Computed values

r2SCAN gives Mn2Al3Ge in P21 a ΔEf of -0.2 eV/atom.